Simulation summary

With r²SCAN molecular dynamics, we obtain for the recoil ejection of SiF2 from the surface of (100)-oriented Si (2×1 reconstruction, starting termination of one H per dimer atom, subsequent HF uptake of 1.7 nm⁻²) (kick along the outward normal to the group SiF2 as a whole, which has 2 Si-Si bonds to the surface and whose Si lies 1.38 Å below the highest atom, 1.18 nm² cell at 0 K, one trajectory after a recoil of 5.86 eV) a maximum retarding force on the recoiling SiF2 fragment of 3.46 eV/Å, an outward z-displacement of SiF2 at the point of maximum force of 1.10 Å, a polar emission angle of SiF2 on clearing the surface of 8 °, an E_trans,∥(SiF2) on clearing the surface of 0.00 eV, a kinetic energy of SiF2 in its center-of-mass frame as it clears the surface of 0.09 eV and an E_kin of the slab at the instant the ejected SiF2 clears the surface of 0.94 eV.